{"formula": "monoclinic HfO2(010) between TiN(001) electrodes with 3.7 more O per nm²", "case": "N atom (bonded to 4 Ti at 1.98 to 2.19 Å and 1 La at 2.50 Å; bonded to the added La; in the electrode's outer plane) at La on Ti's site (0.5 Å outside the electrode's outer plane) in a stack", "xc": "PBEsol ΔSCF on r2SCAN geometries", "remark": "atoms' shifts narrowly missed their lab check; one small model of the interface", "XPS binding-energy shift of N 1s from the same atom's defect-free value [eV]": -0.50, "initial-state contribution to the N 1s core-level shift relative to the same atom without the defect [eV]": -0.51, "final-state term of ΔEB(N 1s) relative to the same atom in the defect-free model [eV]": 0.01}
{"formula": "the aqueous reaction SiHF(GeH3)2 + H2O → SiF(OH)(GeH3)2 + H2", "case": "undissociated molecules at 1 mol/L in pure water, no explicit solvent", "xc": "ωB97M-V/SMD//B3LYP-D4", "remark": "checked against only a few measurements", "ΔrG(25 °C) [kJ/mol]": -77.1, "ΔrE (electronic) [kJ/mol]": -64.9}